Computed values

NaAcPb₂ in Fm3̄m, #225
functional: r2SCAN+rVV10
D$_{calc}$: 8.65 g/cm³
ΔE vs. competing phases: 85 meV atom⁻¹
atomisation energy per atom: 3.23 eV atom⁻¹
Fermi-level density of states: 0.54 per eV per atom

orthorhombic Rb$_{2}$AgVO$_{4}$ in Fddd
functional: DFT (PBE)
D$_{calc}$: 3.76 g/cm³
ΔE vs. competing phases: 110 meV atom⁻¹
atomisation energy per atom: 4.50 eV atom⁻¹

Ho3W2B10 in C2/m
functional: DFT (PBE)
D$_{calc}$: 10.47 g/cm³
ΔE vs. competing phases: 104 meV atom⁻¹
Fermi-level density of states: 0.20 per eV per atom

monoclinic TiVBr$_{4}$ in P2/m
functional: r2SCAN+U+rVV10
D$_{calc}$: 4.39 g/cm³
ΔE vs. competing phases: 1 meV atom⁻¹

trigonal Ta$_{2}$WC in P$\bar{3}$m1
functional: DFT (PBE)
D$_{calc}$: 15.79 g/cm³
atomisation energy per atom: 8.26 eV atom⁻¹
Fermi-level density of states: 0.76 per eV per atom

tetragonal Tl$_{2}$TaF$_{7}$ in P$\bar{4}$m2
functional: r2SCAN meta-GGA
D$_{calc}$: 6.61 g/cm³
ΔE vs. competing phases: 7 meV atom⁻¹
atomisation energy per atom: 4.79 eV atom⁻¹

orthorhombic NSCl in Immm
functional: r2SCAN+rVV10
D$_{calc}$: 1.89 g/cm³
ΔE vs. competing phases: 639 meV atom⁻¹
atomisation energy per atom: 2.62 eV atom⁻¹
experimental value: NSCl (phase not stated): density 2.09 g/cm³

monoclinic Li$_{3}$FeO$_{4}$ in P2/c
functional: r2SCAN+U
D$_{calc}$: 3.57 g/cm³
ΔE vs. competing phases: -17 meV atom⁻¹

cubic VOsIrZn in F$\bar{4}$3m
functional: DFT (PBE)
D$_{calc}$: 15.01 g/cm³
ΔE vs. competing phases: 54 meV atom⁻¹
atomisation energy per atom: 5.80 eV atom⁻¹
Fermi-level density of states: 0.22 per eV per atom

tetragonal Ba$_{2}$ScOsO$_{6}$ in P4/mmm
functional: r2SCAN meta-GGA
D$_{calc}$: 7.40 g/cm³
atomisation energy per atom: 6.08 eV atom⁻¹

tetragonal CoPt$_{2}$Zn in P4/mmm
functional: r2SCAN meta-GGA
D$_{calc}$: 15.37 g/cm³
ΔE vs. competing phases: 36 meV atom⁻¹
atomisation energy per atom: 4.74 eV atom⁻¹
Fermi-level density of states: 0.38 per eV per atom

orthorhombic Li$_{2}$CrCl$_{4}$ in Cmmm
functional: DFT (PBE)
D$_{calc}$: 2.39 g/cm³
ΔE vs. competing phases: 62 meV atom⁻¹
atomisation energy per atom: 3.33 eV atom⁻¹

orthorhombic Zn$_{3}$Si$_{2}$S$_{7}$ in C222$_{1}$
functional: r2SCAN meta-GGA
D$_{calc}$: 3.17 g/cm³
ΔE vs. competing phases: 12 meV atom⁻¹
atomisation energy per atom: 3.73 eV atom⁻¹

orthorhombic GdPtCu$_{2}$Zn$_{2}$ in Amm2
functional: r2SCAN+rVV10
D$_{calc}$: 10.57 g/cm³
ΔE vs. competing phases: 34 meV atom⁻¹
atomisation energy per atom: 4.17 eV atom⁻¹
Fermi-level density of states: 0.52 per eV per atom

fluorite-type CoSi$_{2}$
functional: r2SCAN meta-GGA
D$_{calc}$: 5.09 g/cm³
ΔE vs. competing phases: -82 meV atom⁻¹
atomisation energy per atom: 5.09 eV atom⁻¹
Fermi-level density of states: 0.32 per eV per atom
experimental value: density 4.9 g/cm³ (cubic, 298 K), cohesive energy 341.1 kcal/mol (latent heat of sublimation)

hexagonal NiPdSi in P$\bar{6}$2m
functional: r2SCAN meta-GGA
D$_{calc}$: 8.60 g/cm³
ΔE vs. competing phases: 41 meV atom⁻¹
atomisation energy per atom: 5.08 eV atom⁻¹
Fermi-level density of states: 0.23 per eV per atom

tetragonal YCu$_{2}$O$_{4}$ in I4$_{1}$/a
functional: r2SCAN meta-GGA
D$_{calc}$: 6.12 g/cm³
ΔE vs. competing phases: -49 meV atom⁻¹
atomisation energy per atom: 5.23 eV atom⁻¹

ilmenite-type ZnSnO$_{3}$ in R$\bar{3}$
functional: r2SCAN meta-GGA
D$_{calc}$: 6.76 g/cm³
ΔE vs. competing phases: 55 meV atom⁻¹
atomisation energy per atom: 4.37 eV atom⁻¹

monoclinic CsAuP$_{2}$ in C2/m
functional: r2SCAN+rVV10
D$_{calc}$: 5.68 g/cm³
atomisation energy per atom: 3.31 eV atom⁻¹
Fermi-level density of states: 0.078 per eV per atom

cubic K$_{2}$TiIrO$_{6}$ in Fm$\bar{3}$m
functional: r2SCAN meta-GGA
D$_{calc}$: 5.85 g/cm³
atomisation energy per atom: 4.98 eV atom⁻¹
Fermi-level density of states: 0.115 per eV per atom

trigonal TiO$_{2}$ in P$\bar{3}$m1
functional: r2SCAN+rVV10
D$_{calc}$: 3.84 g/cm³
atomisation energy per atom: 6.74 eV atom⁻¹
experimental value: TiO2 (phase not stated): cohesive energy 436 kcal/mol (298 K); TiO2 (rutile, P42/mnm): density 4.24 g/cm³ (specific gravity of mineral)

hexagonal TmCuO$_{3}$ in P6$_{3}$/mmc
functional: r2SCAN meta-GGA
D$_{calc}$: 7.92 g/cm³
ΔE vs. competing phases: 70 meV atom⁻¹
Fermi-level density of states: 0.17 per eV per atom

hexagonal K$_{9}$Au in P6$_{3}$/m
functional: r2SCAN meta-GGA
D$_{calc}$: 1.26 g/cm³
atomisation energy per atom: 1.09 eV atom⁻¹

Cs₂HgSnTe₄ in I4̄2m, #121
functional: r2SCAN+rVV10
D$_{calc}$: 5.86 g/cm³
ΔE vs. competing phases: -25 meV atom⁻¹
atomisation energy per atom: 2.70 eV atom⁻¹